{"formula": "Cr2S2IBr", "sg": "Pmm2", "xc": "r2SCAN+rVV10", "mean phonon frequency (Cr) [cm-1]": 231, "mean phonon frequency (S) [cm-1]": 277, "mean phonon frequency (I) [cm-1]": 91, "mean phonon frequency (Br) [cm-1]": 116}
{"formula": "TiFeIrAl", "sg": "F-43m", "xc": "DFT-r2SCAN", "mean phonon frequency (Ti) [cm-1]": 285, "mean phonon frequency (Fe) [cm-1]": 237, "mean phonon frequency (Ir) [cm-1]": 150, "mean phonon frequency (Al) [cm-1]": 332}
{"formula": "Ba2HfMoO6", "sg": "I4/mmm", "xc": "r2SCAN+U", "mean phonon frequency (Ba) [cm-1]": 106, "mean phonon frequency (Hf) [cm-1]": 166, "mean phonon frequency (Mo) [cm-1]": 251, "mean phonon frequency (O) [cm-1]": 386}
{"formula": "Zr2TiS6", "sg": "C2/m", "xc": "r2SCAN+rVV10", "mean phonon frequency (Zr) [cm-1]": 154, "mean phonon frequency (Ti) [cm-1]": 182, "mean phonon frequency (S) [cm-1]": 251}
{"formula": "MgGaMoO4", "sg": "Imma", "xc": "r2SCAN+U", "mean phonon frequency (Mg) [cm-1]": 336, "mean phonon frequency (Ga) [cm-1]": 247, "mean phonon frequency (Mo) [cm-1]": 234, "mean phonon frequency (O) [cm-1]": 473}
{"formula": "Y3NiAlS7", "sg": "P63", "xc": "DFT-r2SCAN", "mean phonon frequency (Y) [cm-1]": 136, "mean phonon frequency (Ni) [cm-1]": 153, "mean phonon frequency (Al) [cm-1]": 344, "mean phonon frequency (S) [cm-1]": 243}
{"formula": "TmTl3", "sg": "Pm-3m", "xc": "DFT-r2SCAN", "mean phonon frequency (Tm) [cm-1]": 69, "mean phonon frequency (Tl) [cm-1]": 64}
{"formula": "SrCo2O4", "sg": "P21/m", "xc": "r2SCAN+U", "mean phonon frequency (Sr) [cm-1]": 164, "mean phonon frequency (Co) [cm-1]": 341, "mean phonon frequency (O) [cm-1]": 494}
{"formula": "AlAsS3", "sg": "C2/m", "xc": "r2SCAN+rVV10", "mean phonon frequency (Al) [cm-1]": 312, "mean phonon frequency (As) [cm-1]": 160, "mean phonon frequency (S) [cm-1]": 248}
{"formula": "Ag2InAlTe4", "sg": "I-4", "xc": "r2SCAN+rVV10", "mean phonon frequency (Ag) [cm-1]": 78, "mean phonon frequency (In) [cm-1]": 116, "mean phonon frequency (Al) [cm-1]": 278, "mean phonon frequency (Te) [cm-1]": 109}
{"formula": "CsVN2", "sg": "Fd-3m", "xc": "DFT-r2SCAN", "mean phonon frequency (Cs) [cm-1]": 76, "mean phonon frequency (V) [cm-1]": 378, "mean phonon frequency (N) [cm-1]": 434}
{"formula": "zinc(II) selenide", "sg": "R3m", "xc": "DFT-r2SCAN", "mean phonon frequency (Zn) [cm-1]": 147, "mean phonon frequency (Se) [cm-1]": 159}
{"formula": "Ca4SnTe5", "sg": "I4/mmm", "xc": "r2SCAN+rVV10", "mean phonon frequency (Ca) [cm-1]": 158, "mean phonon frequency (Sn) [cm-1]": 72, "mean phonon frequency (Te) [cm-1]": 90}
{"formula": "K2CuVS4", "sg": "Fddd", "xc": "r2SCAN+rVV10", "mean phonon frequency (K) [cm-1]": 105, "mean phonon frequency (Cu) [cm-1]": 142, "mean phonon frequency (V) [cm-1]": 320, "mean phonon frequency (S) [cm-1]": 237}
{"formula": "Bi2OSe2", "sg": "Cmc21", "xc": "r2SCAN+rVV10", "mean phonon frequency (Bi) [cm-1]": 81, "mean phonon frequency (O) [cm-1]": 323, "mean phonon frequency (Se) [cm-1]": 123}
{"formula": "Cu4(NH3)(CN2)2", "sg": "P63mc", "xc": "DFT-r2SCAN", "mean phonon frequency (Cu) [cm-1]": 145, "mean phonon frequency (C) [cm-1]": 833, "mean phonon frequency (N) [cm-1]": 595, "mean phonon frequency (H) [cm-1]": 1725}
{"formula": "MgGaAlO4", "sg": "P4122", "xc": "DFT-r2SCAN", "mean phonon frequency (Mg) [cm-1]": 370, "mean phonon frequency (Ga) [cm-1]": 245, "mean phonon frequency (Al) [cm-1]": 450, "mean phonon frequency (O) [cm-1]": 495}
{"formula": "Fr2S2", "sg": "Immm", "xc": "r2SCAN+rVV10", "mean phonon frequency (Fr) [cm-1]": 43, "mean phonon frequency (S) [cm-1]": 180}
{"formula": "BeI2", "sg": "I41/acd", "xc": "r2SCAN+rVV10", "mean phonon frequency (Be) [cm-1]": 417, "mean phonon frequency (I) [cm-1]": 85}
{"formula": "CaMg5As4", "sg": "P-3m1", "xc": "DFT-r2SCAN", "mean phonon frequency (Ca) [cm-1]": 162, "mean phonon frequency (Mg) [cm-1]": 227, "mean phonon frequency (As) [cm-1]": 146}
{"formula": "Mg2NiCr3S8", "sg": "R-3m", "xc": "DFT-r2SCAN", "mean phonon frequency [cm-1]": 247, "Debye temperature of the mean phonon frequency [K]": 474, "widest phonon gap [cm-1]": 10, "zero point energy [meV/atom]": 46.0, "isochoric specific heat at 298 K [J/(g K)]": 0.590}
{"formula": "SrPS4", "sg": "P-1", "xc": "r2SCAN+rVV10", "mean phonon frequency (Sr) [cm-1]": 95, "mean phonon frequency (P) [cm-1]": 410, "mean phonon frequency (S) [cm-1]": 239}
{"formula": "Li16Ta2ON8", "sg": "R-3", "xc": "DFT-r2SCAN", "mean phonon frequency (Li) [cm-1]": 426, "mean phonon frequency (Ta) [cm-1]": 190, "mean phonon frequency (O) [cm-1]": 366, "mean phonon frequency (N) [cm-1]": 482}
{"formula": "Mg3HgSe4", "sg": "Pmn21", "xc": "r2SCAN+rVV10", "mean phonon frequency (Mg) [cm-1]": 249, "mean phonon frequency (Hg) [cm-1]": 59, "mean phonon frequency (Se) [cm-1]": 137}
{"formula": "La2FeGaO6", "sg": "P21/c", "xc": "r2SCAN+U", "mean phonon frequency (La) [cm-1]": 129, "mean phonon frequency (Fe) [cm-1]": 260, "mean phonon frequency (Ga) [cm-1]": 237, "mean phonon frequency (O) [cm-1]": 389}
{"formula": "potassium amidozincate", "sg": "P-1", "xc": "DFT-r2SCAN", "mean phonon frequency (K) [cm-1]": 120, "mean phonon frequency (Zn) [cm-1]": 155, "mean phonon frequency (N) [cm-1]": 438, "mean phonon frequency (H) [cm-1]": 1590}
{"formula": "monoclinic cobalt monogermanide", "xc": "DFT-r2SCAN", "mean phonon frequency (Co) [cm-1]": 216, "mean phonon frequency (Ge) [cm-1]": 177}
{"formula": "Cs4PaO2(CO3)3", "sg": "C2/c", "xc": "DFT-r2SCAN", "mean phonon frequency (Cs) [cm-1]": 59, "mean phonon frequency (Pa) [cm-1]": 122, "mean phonon frequency (C) [cm-1]": 952, "mean phonon frequency (O) [cm-1]": 430}
{"formula": "Au3SbS3", "sg": "R3c", "xc": "DFT-r2SCAN", "mean phonon frequency (Au) [cm-1]": 73, "mean phonon frequency (Sb) [cm-1]": 108, "mean phonon frequency (S) [cm-1]": 280}
{"formula": "rhombohedral La2NiMnO6", "sg": "R-3", "xc": "r2SCAN+U", "mean phonon frequency (La) [cm-1]": 128, "mean phonon frequency (Ni) [cm-1]": 248, "mean phonon frequency (Mn) [cm-1]": 351, "mean phonon frequency (O) [cm-1]": 398}
{"formula": "C4H12N2S2Zn", "sg": "C2/c", "xc": "r2SCAN+rVV10", "mean phonon frequency (N) [cm-1]": 654, "mean phonon frequency (H) [cm-1]": 1707, "mean phonon frequency (Zn) [cm-1]": 161, "mean phonon frequency (C) [cm-1]": 776, "mean phonon frequency (S) [cm-1]": 241}
{"formula": "Ag(O2)F", "sg": "C2221", "xc": "DFT-r2SCAN", "mean phonon frequency (Ag) [cm-1]": 94, "mean phonon frequency (O) [cm-1]": 371, "mean phonon frequency (F) [cm-1]": 219}